Calculated properties

zinc-blende GeSi (F-43m), Ir on Ge's site, ordered model, neutral, 1 unpaired electron, 1e20 defects/cm³; HSE06 (partly with r2SCAN force constants) + T-matrix and Boltzmann transport (remark: the same calculation in r2SCAN missed its lab check; leaves out scattering by the defect's spin or reorientation; from a small supercell, whose images affect the defect strongly; the real, disordered material conducts heat much less well); k_L (T = 300 K, boundary scattering length 20 nm): 7.34 W m⁻¹ K⁻¹; k_L (T = 300 K, boundary scattering length 100 nm): 13.5 W m⁻¹ K⁻¹; k_L (T = 300 K, boundary scattering length 1000 nm): 19.1 W m⁻¹ K⁻¹